First-principles data

vacant O site near the boundary between HfO2/SiO2 and a Si0.5Ge0.5(001) layer constrained to the in-plane Si lattice constant, 0.3 Å into the Si0.5Ge0.5 from interface 1, the upper (001) face of Si0.5Ge0.5 against SiO2, total charge 0, reaction: Si-Si + HF → Si-F + H-Si; RPBE (remark: one path at one site in one model; an end point may not be fully relaxed; more than one step, with one saddle converged; not checked against measurements); TS energy referenced to the separated reactants, neutral site and gas-phase HF: 1.91 eV